Computed values

Task: estimate the rev-vdW-DF2 result for the reaction CH3* → CH2* + H* on Co/Si-terminated CoSi(100) precovered with 6.8 CH3 per nm² (1.17 nm² cell) (remark: this method missed its lab check on clean surfaces' barriers; the layer rearranges into a higher form than its reference, and a lower one may exist).
Answer: activation energy from the adsorbed reactant 0.43 eV and reverse barrier referenced to the products adsorbed separately 0.10 eV

Q: What does HSE06 (partly with r2SCAN force constants) + T-matrix and Boltzmann transport give for interstitial Na in β-Si3N4 (P63/m) (charge +1, no free-carrier scattering, 1e20 defects/cm³, averaged over directions) (remark: the same calculation in r2SCAN missed its lab check on dopants that give free carriers; the defect's scattering is probably a little low; this method makes the pure crystal's conductivity far too high; rough, as an atom is too loosely held to be harmonic)?
A: The 300 K thermal resistivity rise due to defects is 1.8 m K/kW.

Q: What does G0W0@ωB97X-D3(BJ)//ωB97X-D3(BJ) give for gaseous InH3(SMe2) (name: (dimethyl sulfide)trihydridoindium) (remark: not checked against measurements)?
A: The binding energy of the occupied level numbered 2 from the HOMO, degenerate sets counted once is 10.0 eV, the binding energy of the occupied level numbered 3 from the HOMO, degenerate sets counted once is 12.2 eV, the binding energy of the occupied level numbered 4 from the HOMO, degenerate sets counted once is 13.8 eV, the binding energy of the occupied level numbered 5 from the HOMO, degenerate sets counted once is 13.9 eV, the binding energy of the occupied level numbered 6 from the HOMO, degenerate sets counted once is 15.2 eV and the binding energy of the occupied level numbered 7 from the HOMO, degenerate sets counted once is 15.6 eV.

Task: estimate the DD-PBE0 on HSE06 geometries result for Nb on the Si site (Nb_Si) in zinc-blende SiGe (an ordered alloy, charge 0, spin 1/2, about D2d symmetry, nucleus: Ge with 3 Si at 2.39 to 2.40 Å and 1 Nb at 2.54 Å, 2.54 Å from the atom with the most spin, mean of 4 alike) (remark: the isotropic part lacks core polarization).
Answer: ⁷³Ge isotropic HF parameter a 13.0 MHz and ⁷³Ge dipolar hyperfine constant T (A∥ = a_iso + 2T) 0.64 MHz

Task: estimate the r2SCAN result for F on N's site with added H near the interface of Si3N4 on the polar faces of GaN (Ga-face GaN(0001)/Si₃N₄, interface no. 1, 6.1 Å on the GaN side) (remark: one site in one model; the same calculation in HSE06 missed its lab check).
Answer: thermodynamic charge-state transition energy (+3/+1) from the valence band top of GaN 1.05 eV

Task: estimate the RPBE//r2SCAN+rVV10 result for the reaction Al* + F* + iPrOH(g) → Al(OiPr)* + HF(g) at a top Al atom (originally bonded to 5 F) on α-AlF₃(011̄2), 5c site (lateral cell area of 1.92 nm²) (remark: not checked against measurements).
Answer: ligand uptake energy (negative = exothermic) 0.77 eV

Task: estimate the r2SCAN+rVV10//rev-vdW-DF2 result for NiCl₂/Ni₂Al₃(101̄1) (Al-terminated) (remark: the same calculation in rev-vdW-DF2 missed its lab check).
Answer: E_ads (negative if bound) -5.36 eV and energy of formation from Ni(s), HCl(g) and H₂(g) -4.29 eV

Task: estimate the r2SCAN-D4/SMD//B3LYP-D4 result for the aqueous oxidation of the Si-B bond of SiH2(OH)-BH3⁻ (a cluster model of boron-doped silicon) by H2O2 with NH3 (3 more explicit waters, c(etchant) = 1 mol/L, etchant preassembled, oxidation in one step) (remark: this method missed its lab check).
Answer: reactant-complex free energy at 25 °C, referenced to the free reactants 14.4 kJ mol⁻¹, ΔGTS vs. isolated reactants (Si–O + B–O formation, Si–B + O–O scission, T = 25 °C) 62.2 kJ mol⁻¹ and ΔG of the product complex vs. separated reactants (25 °C) -460.6 kJ mol⁻¹

Q: What does rev-vdW-DF2 give for the reaction AlH2(N(CH3)2)* → AlH(N(CH3)2)* + H* on Al/Cu-terminated η2-CuAl(001) (axes b < c < a) (remark: this method puts whole depositions too far uphill)?
A: The reaction energy relative to isolated adsorbed species, without coadsorbate interactions is 0.18 eV.

Task: estimate the binary-encounter-Bethe (BEB) theory on G0W0 levels//ωB97X-D3(BJ) result for gaseous SnMe3(SiCl3) (name: trimethyl(trichlorosilyl)tin) (remark: not checked against measurements).
Answer: total cross section for ionization by electron impact at 10 eV 0.0444 Å², total cross section for ionization by electron impact at 12 eV 0.849 Å², total cross section for ionization by electron impact at 15 eV 3.95 Å², total cross section for ionization by electron impact at 20 eV 10.8 Å², total cross section for ionization by electron impact at 30 eV 19.7 Å² and total cross section for ionization by electron impact at 50 eV 26.2 Å²

Q: What does r2SCAN give for the Ti–C complex (Ti_Zr–C_O) in monoclinic zirconium(IV) oxide (P2₁/c, no. 14) (charge state -2, at the O site coordinated by 4 Zr at 2.15–2.27 Å)?
A: The net Bader charge of one oxygen atom located 3.5 Å from the centre of the defect is -1.36 e.

Q: What does LAK on r2SCAN geometries give for an O atom (bonded to 4 In; 3.39 Å from the defect) at an O vacancy holding one H (charge +1; as H on metal; the missing O was bonded to 3 In; nearest metals In at 2.1 Å, In at 2.2 Å, In at 2.3 Å, In at 3.1 Å and In at 3.2 Å) in In₂O₃ (amorphous) (remark: such values missed their lab check; a learned potential made the glass)?
A: The ¹⁷O C_Q is 1.65 MHz.

Task: estimate the r2SCAN result for a Zn atom (bonded to 4 O; 3.38 Å from the defect) at an O vacancy (charge 0; the missing O was bonded to 1 Ga and 3 Zn; nearest metals Ga at 1.4 Å, Zn at 1.6 Å, Zn at 2.2 Å, Zn at 2.3 Å and Zn at 3.2 Å) in amorphous GaZnO_x (Ga/Zn = 1/2) (remark: not checked against measurements; a learned potential made the glass; with the core hole its sign may differ).
Answer: ΔEB(Zn 1s, initial state) with respect to the pristine-film Zn average -0.15 eV and initial-state Zn 1s core-level binding energy shift relative to the same atom in the defect-free structure 0.00 eV

Task: estimate the r2SCAN+rVV10 result for the ligand transfer F* + AlH(CH3)2 → H* + AlF(CH3)2, which hands H to a top Zr atom (originally bonded to 6 F) on beta-ZrF₄ (1̄11) (lateral cell area of 1.80 nm²).
Answer: r(H-Zr) at the TS, bond formed 1.86 angstrom, r(Al-F) at the TS, bond formed 1.82 angstrom, aluminum-hydrogen distance in the transition-state geometry, for the bond that breaks 2.36 angstrom, fluorine-zirconium distance in the transition-state geometry, for the bond that breaks 2.12 angstrom and lower bound on the imaginary frequency of the first-order saddle point 66 1/cm

Task: estimate the HSE06//r2SCAN+rVV10 result for the reaction O(surface) + 1/2 S2(g) → S(surface) + 1/2 O2(g) on initially bare α-Al2O3(1-102), after replacing 12.3 O per nm² by S (lateral cell area of 1.22 nm²) (remark: not checked against measurements; a rebuilt layer, which a real surface needn't reach).
Answer: mean ΔE_rxn from zero up to this coverage 2.39 eV

Q: What does ωB97M-V//ωB97X-D3(BJ) give for the gas-phase dissociation CoCl2(thf)⁻ (in loosely held pieces) → CoCl2⁻ + THF (thf: tetrahydrofuran) (remark: not checked against measurements)?
A: The E_diss at 0 K is 0.30 eV.

Q: What does LDA give for polar Pca2₁ HfO₂ containing Eu on 18.8% of cation sites together with compensating O-site vacancies on 4.69% of O sites (fully relaxed (zero stress), one Hf₂₆Eu₆O₆₁ SQS realization, single ferroelectric domain, Voigt axes 1 ∥ long lattice vector and 3 ∥ P counted from fluorite) (remark: not checked against measurements; the polar phase is strongly distorted; a more distorted form of the stress-free polar phase is lower; functionals disagree widely)?
A: The d33 is -4.5 pm/V and the d33,f with in-plane substrate clamping, along c is -3.76 pm/V.

Q: What does DD-PBE0 on HSE06 geometries give for the Zr–Zr complex (Zr_Hf–Zr_Hf) in orthorhombic HfO₂ (hafnium(IV) oxide) (Pca2₁, no. 29) (spin-1/2 center with charge -1 and roughly C1 symmetry) (remark: the electron may be partly the host's own)?
A: The spin population summed over all Hf atoms is 0.10 electrons, the spin population summed over all O atoms is 0.31 electrons and the spin population summed over all Zr atoms is 0.59 electrons.

Task: estimate the r2SCAN result for cubic CuZn (Pm3̄m, no. 221) (shear plane (110), shear direction [11̄1], remaining stresses zero).
Answer: lowest phonon frequency at 5.2% shear strain (small-supercell wavevectors, translational modes excluded, negative if imaginary) 0.16 THz

Task: estimate the r2SCAN-D4/SMD//B3LYP-D4 result for the aqueous oxidation of the Si-Ge bond of Si(OH)F2-GeH3 (a cluster model of SiGe) by peracetic acid (3 further explicit waters, etchant at 1 mol/L, multistep oxidation) (remark: this method missed its lab check; ωB97M-V's barriers for Ge and SiGe are far above those from measured etch rates).
Answer: Gibbs free energy of activation ΔG‡ at 25 °C for the greatest climb from the reactants or any previously reached minimum 36.6 kJ mol⁻¹ and log10 of the per-bond transition state theory rate in s⁻¹ at 25 °C in 1 M etchant 6.4

Task: estimate the rev-vdW-DF2 result for the band of the Si-O stretch of OH bonded to Si (mixed with the motion of the slab's own bonds; the highest in wavenumber of 3 such; one mode per cell) at the reacting site after the step O-H* + Si(nPr)(OMe)3 → O-Si(OMe)3* + C3H8 on OH-terminated α-cristobalite SiO₂(101) with 4.9 single Si-OH groups per nm² (lateral cell size 1.6 nm²) (remark: the product may have lower forms).
Answer: mean length of the bonds involved in the stretch 1.620 angstrom

Task: estimate the rev-vdW-DF2 result for the reaction Si2H6* → 2 SiH3* on Rh(111) precovered with 2.5 Me-amd per nm² (1.57 nm² cell, Me-amd: N,N'-dimethylacetamidinate) (remark: this method missed its lab check on clean surfaces' barriers; the path may rise further; only an estimate, as no saddle converged; further bonds break past the saddle).
Answer: energy of the activated complex relative to the reactant in the gas phase -0.23 eV

Task: estimate the optB88-vdW//rev-vdW-DF2 result for N2O adsorbed on Ru(0001) precovered with 2.5 acac per nm² (1.59 nm² cell, acac: acetylacetonate) (remark: the same calculation in rev-vdW-DF2 missed its lab check on clean surfaces).
Answer: E_ads (negative if bound) -1.42 eV

Task: estimate the ωB97M-V/SMD//B3LYP-D4 with no outer waters result for the uncharged aqueous species [Fe(H₃SiO₄)₂(H₂O)₄] (octahedral, quintet, ligand bound by 2 O, protonated at O ×6; ligand, in any protonation state: silicate).
Answer: E_HOMO -8.097 eV, LUMO energy (may be a diffuse state) 0.423 eV, implicit-solvent free energy of solvation -281.9 kJ mol⁻¹ and total dipole μ_tot 23.31 D